DFT results

HSE06-D3(BJ)//r2SCAN+rVV10 predicts that the reaction O-H* + Hf(MeCp)2Me2 → O-Hf(MeCp)2Me* + CH4 (Hf(MeCp)2Me2 = dimethylbis(methylcyclopentadienyl)hafnium) at a full inhibitor layer of acetylacetone (enol) (bound by Hacac + OH* → C5H7O2* + H2O; 3.3 per nm²), less one molecule per cell, on amorphous HfO2 with 6.7 OH per nm² (1.19 nm² cell) (remark: not checked against measurements; a surface atom is drawn up, over an unknown barrier; an unconfirmed saddle; one patch of a glass that a learned potential made) has a transition-state energy relative to the separated reactants of 1.10 eV, a barrier height measured from the adsorbed state of 1.90 eV and a transition-state energy difference between the inhibited and uninhibited surfaces (inhibited − uninhibited, each at its best site) of 1.73 eV.